Relaxed structures from a DFT study of these cases:
- interstitial B in ZrN (Fm-3m); B takes a site of N and pushes that atom out
- a neutral N vacancy in ZrN (Fm-3m)
- B trapped at a vacancy of N in ZrN (Fm-3m)
- a neutral Zr vacancy in ZrN (Fm-3m)
- B trapped at a vacancy of Zr in ZrN (Fm-3m)
- B migration by the interstitial mechanism in ZrN (Fm-3m); at rest B takes a site of N and pushes that atom out

They can include metastable forms, forms that only their symmetry keeps from distorting, and reference structures, such as a clean host or a free molecule. Many lattices were held, and may come from another functional. Learned potentials proposed many of the starting structures, and made any amorphous part.

A supercell (1 B, 64 N and 64 Zr atoms), relaxed in r2SCAN:
129
Lattice="0 9.1772 9.1772 9.1772 0 9.1772 9.1772 9.1772 0" pbc="T T T"
B 2.33 2.255 2.256
N 4.623 4.617 2.292
Zr 4.59 6.884 2.301
N 6.874 6.891 2.299
N 9.146 9.143 2.297
Zr 6.879 9.175 2.298
Zr 4.714 2.369 2.37
Zr 11.395 9.054 2.364
N 4.623 2.291 4.618
Zr 0.004 4.582 4.583
N 2.304 4.599 4.6
Zr 4.598 4.601 4.603
N 6.888 4.593 4.595
Zr 9.168 4.599 4.6
N 4.585 6.888 4.598
Zr 6.879 6.889 4.603
N 9.175 6.879 4.592
N 11.47 9.145 4.617
N 6.874 9.177 4.594
Zr 9.16 9.17 4.606
Zr 6.885 11.468 4.582
N 9.169 11.462 4.599
Zr 11.467 11.476 4.612
Zr 4.59 2.3 6.885
N 6.874 2.297 6.892
N 4.585 4.597 6.889
Zr 6.879 4.602 6.89
N 9.174 4.59 6.88
N 2.288 6.88 6.88
Zr 4.582 6.901 6.902
N 6.872 6.891 6.893
Zr 9.166 6.888 6.89
N 11.467 6.889 6.89
Zr 13.773 6.887 6.888
N 4.578 9.188 6.939
Zr 6.864 9.185 6.903
N 9.172 9.18 6.888
Zr 11.47 9.173 6.886
N 13.764 9.183 6.891
Zr 16.053 9.169 6.889
N 6.887 11.478 6.879
Zr 9.185 11.472 6.881
N 11.48 11.463 6.907
N 9.182 13.76 6.877
Zr 11.472 13.758 6.881
N 2.158 9.033 9.034
N 4.733 11.605 9.037
N 9.146 2.296 9.144
Zr 11.395 2.363 9.055
N 11.47 4.616 9.146
Zr 6.879 2.297 9.176
N 6.874 4.593 9.178
Zr 9.16 4.605 9.171
N 4.578 6.937 9.19
Zr 6.864 6.902 9.186
N 9.172 6.887 9.181
Zr 11.47 6.885 9.174
N 13.764 6.889 9.184
Zr 16.053 6.888 9.171
N 6.828 9.191 9.192
Zr 9.189 9.175 9.176
N 11.476 9.179 9.18
Zr 13.766 9.175 9.176
N 16.053 9.181 9.182
Zr 6.923 11.472 9.169
N 9.192 11.471 9.175
Zr 11.469 11.476 9.182
N 13.767 11.464 9.179
N 6.894 13.774 9.17
Zr 9.181 13.762 9.17
N 11.472 13.753 9.17
Zr 13.766 13.753 9.18
Zr 11.472 16.022 9.175
N 9.171 16.051 9.171
Zr 4.456 9.312 9.313
N 3.186 10.583 10.585
N 9.168 4.598 11.463
Zr 11.467 4.611 11.477
N 6.887 6.877 11.479
Zr 9.185 6.881 11.473
N 11.48 6.906 11.463
Zr 6.923 9.168 11.473
N 9.193 9.174 11.472
Zr 11.469 9.181 11.477
N 13.767 9.177 11.464
N 6.933 11.485 11.486
Zr 9.197 11.473 11.474
N 11.482 11.459 11.46
Zr 13.76 11.473 11.474
N 16.037 11.46 11.461
Zr 18.333 11.477 11.478
Zr 11.471 13.744 11.47
Zr 6.916 13.785 11.466
N 9.191 13.751 11.479
N 13.769 13.753 11.472
Zr 16.062 13.758 11.469
Zr 9.157 16.024 11.465
N 11.458 16.008 11.491
Zr 13.773 16.023 11.472
N 4.734 9.036 11.606
Zr 11.47 11.469 13.745
N 9.182 6.875 13.761
Zr 11.472 6.88 13.759
N 6.894 9.169 13.775
Zr 9.181 9.169 13.763
N 11.472 9.169 13.754
Zr 13.766 9.179 13.754
Zr 6.916 11.465 13.787
N 9.191 11.478 13.752
N 13.769 11.471 13.754
N 11.467 13.75 13.751
Zr 13.777 13.76 13.762
N 16.071 13.76 13.761
Zr 11.478 16.03 13.786
N 13.773 16.049 13.773
Zr 16.066 16.053 13.77
Zr 13.78 18.336 13.778
Zr 11.472 9.175 16.023
Zr 9.157 11.464 16.025
N 11.457 11.49 16.009
Zr 13.773 11.471 16.024
Zr 11.478 13.785 16.031
N 13.773 13.772 16.05
N 9.171 9.17 16.052
Zr 16.066 13.768 16.055
N 16.062 16.058 16.06
Zr 18.351 16.052 16.053
Zr 13.78 13.777 18.337
Zr 18.343 18.34 18.341

A supercell (1 B, 63 N and 64 Zr atoms), relaxed in r2SCAN:
128
Lattice="0 9.1772 9.1772 9.1772 0 9.1772 9.1772 9.1772 0" pbc="T T T"
Zr 0.001 0.001 0.002
Zr 4.589 4.589 -0.001
Zr 6.883 6.883 0.001
B 2.294 2.294 2.294
N 4.605 4.605 2.293
N 6.883 6.882 2.294
N 9.16 9.16 2.296
N 4.605 2.292 4.606
N 2.292 4.605 4.605
Zr 4.587 4.587 4.587
N 6.88 4.587 4.588
Zr 9.175 4.59 4.591
N 4.587 6.879 4.588
Zr 6.882 6.883 4.587
N 9.177 6.885 4.586
Zr 4.59 9.175 4.591
N 6.885 9.177 4.586
Zr 9.176 9.176 4.59
N 11.471 9.161 4.604
Zr 13.766 9.175 4.589
N 9.161 11.471 4.604
Zr 11.471 11.471 4.593
Zr 9.175 13.766 4.589
Zr 6.882 0.001 6.883
N 6.882 2.294 6.883
N 4.587 4.587 6.88
Zr 6.883 4.587 6.883
N 9.177 4.586 6.885
Zr 0.001 6.882 6.883
N 2.294 6.882 6.883
Zr 4.587 6.883 6.883
N 6.882 6.882 6.883
Zr 9.178 6.882 6.883
N 11.471 6.882 6.883
Zr 13.764 6.882 6.883
N 4.586 9.177 6.885
Zr 6.883 9.178 6.883
N 9.178 9.178 6.881
Zr 11.472 9.177 6.891
N 13.765 9.179 6.881
N 6.882 11.471 6.883
Zr 9.177 11.472 6.892
N 11.47 11.47 6.905
Zr 13.764 11.471 6.892
Zr 6.882 13.764 6.883
N 9.179 13.765 6.881
Zr 11.472 13.764 6.892
N 9.16 2.295 9.161
Zr 4.59 4.591 9.175
N 6.885 4.586 9.178
Zr 9.176 4.589 9.177
N 11.471 4.604 9.162
N 4.586 6.885 9.177
Zr 6.882 6.883 9.179
N 9.178 6.88 9.179
Zr 11.472 6.891 9.177
N 13.765 6.88 9.179
N 2.295 9.16 9.16
Zr 4.589 9.176 9.177
N 6.88 9.178 9.179
Zr 9.174 9.174 9.174
N 11.47 9.18 9.181
Zr 13.767 9.174 9.175
N 16.063 9.178 9.178
N 4.604 11.471 9.162
Zr 6.891 11.472 9.177
N 9.18 11.47 9.181
Zr 11.473 11.472 9.191
N 13.764 11.471 9.179
Zr 16.051 11.47 9.178
N 6.88 13.765 9.179
Zr 9.174 13.767 9.175
N 11.471 13.764 9.179
N 9.178 16.062 9.178
Zr 11.47 16.051 9.179
N 9.161 4.604 11.472
Zr 11.471 4.593 11.471
N 6.883 6.882 11.472
Zr 9.177 6.891 11.473
N 11.47 6.904 11.47
Zr 13.764 6.892 11.472
N 4.604 9.161 11.472
Zr 6.891 9.177 11.473
N 9.18 9.18 11.47
Zr 11.473 9.19 11.473
N 13.764 9.178 11.472
Zr 16.051 9.178 11.471
Zr 4.593 11.471 11.471
N 6.905 11.47 11.47
Zr 9.19 11.472 11.473
N 11.471 11.471 11.472
Zr 13.752 11.469 11.47
N 16.038 11.472 11.473
Zr 18.349 11.471 11.471
Zr 6.891 13.764 11.472
N 9.178 13.763 11.472
Zr 11.47 13.752 11.47
N 13.762 13.762 11.473
Zr 16.051 13.765 11.47
N 11.472 16.037 11.473
Zr 9.178 16.051 11.471
Zr 13.765 16.051 11.47
Zr 11.471 18.349 11.471
Zr 6.882 6.882 13.764
N 9.179 6.88 13.765
Zr 11.472 6.891 13.765
N 6.88 9.179 13.765
Zr 9.174 9.174 13.768
N 11.471 9.179 13.764
Zr 6.891 11.472 13.765
N 9.178 11.471 13.764
Zr 11.47 11.469 13.753
N 13.762 11.472 13.762
Zr 16.05 11.47 13.766
N 11.472 13.762 13.762
Zr 13.768 13.768 13.769
N 16.062 13.764 13.764
Zr 11.47 16.051 13.766
N 13.764 16.061 13.765
N 11.472 11.472 16.038
N 9.178 9.178 16.063
Zr 11.47 9.178 16.051
Zr 9.178 11.47 16.051
Zr 13.765 11.47 16.052
Zr 11.47 13.765 16.052
N 13.764 13.764 16.062
N 16.06 16.06 16.061
Zr 11.471 11.471 18.35

A supercell (1 B, 64 N and 63 Zr atoms), relaxed in r2SCAN:
128
Lattice="0 9.1772 9.1772 9.1772 0 9.1772 9.1772 9.1772 0" pbc="T T T"
Zr 2.345 2.345 0.006
Zr 4.577 4.578 -0.001
B 0.575 0.574 0.576
N 9.226 9.226 1.907
Zr 2.345 0.005 2.347
Zr 0.005 2.345 2.346
N 2.31 2.31 2.311
Zr 4.588 2.301 2.302
Zr 2.301 4.588 2.302
N 4.596 4.597 2.297
N 6.888 6.888 2.275
Zr 2.301 2.301 4.59
N 4.596 2.296 4.598
N 2.296 4.597 4.598
Zr 4.596 4.596 4.597
N 6.885 4.587 4.588
Zr 9.177 4.592 4.593
N 4.587 6.885 4.588
Zr 6.896 6.896 4.576
N 9.18 6.886 4.565
Zr 11.461 6.884 4.582
Zr 4.592 9.177 4.593
N 6.886 9.18 4.565
Zr 9.186 9.187 4.598
N 11.477 9.179 4.614
Zr 13.755 9.175 4.579
Zr 6.884 11.461 4.582
N 9.179 11.477 4.614
Zr 9.175 13.755 4.579
N 6.888 2.274 6.889
N 4.587 4.587 6.886
Zr 6.896 4.575 6.897
N 9.18 4.564 6.887
Zr 11.461 4.58 6.885
N 2.274 6.888 6.889
Zr 4.575 6.896 6.897
N 6.872 6.872 6.874
Zr 9.168 6.867 6.868
N 11.471 6.874 6.875
Zr 13.766 6.886 6.887
N 4.564 9.18 6.887
Zr 6.866 9.168 6.868
N 9.166 9.166 6.859
Zr 11.46 9.168 6.867
N 13.775 9.174 6.887
Zr 4.58 11.461 6.885
N 6.874 11.471 6.875
Zr 9.168 11.46 6.867
N 11.474 11.474 6.882
Zr 13.777 11.463 6.895
Zr 6.886 13.766 6.887
N 9.174 13.775 6.887
Zr 11.463 13.777 6.895
N 9.226 1.906 9.227
Zr 4.592 4.592 9.178
N 6.886 4.564 9.181
Zr 9.187 4.597 9.188
N 11.477 4.612 9.18
N 4.564 6.886 9.181
Zr 6.866 6.867 9.169
N 9.166 6.858 9.167
Zr 11.46 6.866 9.169
N 13.775 6.886 9.175
N 1.906 9.226 9.227
Zr 4.597 9.187 9.188
N 6.858 9.166 9.167
Zr 9.175 9.175 9.176
N 11.443 9.164 9.165
Zr 13.707 9.18 9.181
N 15.945 9.162 9.163
N 9.164 11.444 9.165
Zr 16.076 11.415 9.175
N 4.612 11.477 9.18
Zr 6.865 11.46 9.169
Zr 11.461 11.461 9.177
N 13.768 11.465 9.176
Zr 9.18 13.707 9.181
N 6.886 13.775 9.175
N 11.465 13.768 9.176
N 9.162 15.945 9.163
Zr 11.415 16.076 9.176
N 9.164 9.164 11.445
Zr 16.076 9.174 11.416
Zr 9.174 16.076 11.416
Zr 6.884 4.58 11.462
N 9.179 4.612 11.478
Zr 4.58 6.884 11.462
N 6.874 6.874 11.472
Zr 9.168 6.866 11.461
N 11.474 6.881 11.475
Zr 13.777 6.894 11.464
N 4.612 9.179 11.478
Zr 6.866 9.168 11.461
Zr 11.461 9.176 11.462
N 13.768 9.175 11.466
N 6.88 11.474 11.475
Zr 9.176 11.461 11.462
N 11.478 11.478 11.479
Zr 13.771 11.46 11.461
N 16.064 11.467 11.468
Zr 6.894 13.777 11.464
N 9.175 13.768 11.466
Zr 11.46 13.771 11.461
N 13.762 13.762 11.468
N 11.467 16.064 11.468
Zr 9.18 9.18 13.708
Zr 6.886 6.886 13.767
N 9.174 6.886 13.776
Zr 11.463 6.894 13.778
N 6.886 9.174 13.776
N 11.465 9.175 13.77
Zr 6.894 11.463 13.778
N 9.175 11.465 13.77
Zr 11.46 11.46 13.772
N 13.762 11.467 13.763
N 11.467 13.762 13.763
Zr 13.763 13.763 13.764
N 16.057 13.766 13.767
N 13.766 16.057 13.767
N 9.162 9.162 15.946
Zr 11.415 9.174 16.077
Zr 9.174 11.415 16.077
N 11.467 11.467 16.065
N 13.766 13.766 16.058
N 16.06 16.06 16.061
Zr 18.346 16.102 16.103
Zr 16.102 18.346 16.103
Zr 16.102 16.102 18.347
